formula	space group	case	theory	strain energy per atom [meV per atom]	avg. in-plane stress (+ = tension) [GPa]
rhombohedral Ga₃Al₂Sb₃Bi₂	R3m, no. 160	+1% biaxial strain in the (0001) plane	PET-OMat-S (machine-learned potential)	1.807	0.906
hexagonal MnTa₄S₈	P6₃/mmc, no. 194	+2.4% biaxial strain in the (0001) plane	CHGNet 0.3.0 (machine-learned potential)	9.806	3.386